Simulation summary

PbGeBr4 (space group P2/m) was studied in rVV10, where its V/N equals 32.6 Å3/atom.
Within r2SCAN, Ti5In4Si (space group P4/mmm) is found to have a V/N of 18.0 Å3/atom.